Computed values

compound	space group	case	method	remark	result
Si	Fd-3m	Ga_Si at the 60° perfect dislocation, Burgers vector 1/2⟨110⟩, line along ⟨110⟩, glide plane (111), core structure: glide set, with a 5/7 ring and its core atoms paired along the line, one defect per 15.4 Å of line	r2SCAN meta-GGA	-	distance from Ga to its nearest atom (at the core, charge -1) 2.41 Å; Löwdin charge of Ga (at the core, charge -1) -0.22 e; distance of its best site from the core's centre (charge -1) 3.7 Å; excess Voronoi volume of its best site in the clean core (charge -1) 13.2 %
an extra Ga atom in amorphous ZrO2	-	charge +3, mean over cells' lowest sites	r2SCAN meta-GGA	this method missed its lab check; a learned potential made the glass	distance from Ga to its nearest atom 1.85 Å
an extra Ga atom in amorphous SiOₓ with x = 1.75	-	charge +1, mean over cells' lowest sites	r2SCAN meta-GGA	this method missed its lab check; the glass is a bond-switching model	distance from Ga to its nearest atom 2.46 Å